Calculated properties

Formula  Space group  System  Method  Result
Ac4FeAl3O12  Im-3m  -  r2SCAN+U  total magnetic moment per atom 0.00 μB per atom
K3Au2In5  Ibam  (110) face  r2SCAN  WF 1.93 eV
NiHfS2  P3m1  interstitial H  r2SCAN, against HSE06's band edges  formation energy of H_i⁺ at the VBM 2.06 eV
BeGeP2  I-42d  -  r2SCAN+rVV10  total magnetic moment per atom 0.00 μB per atom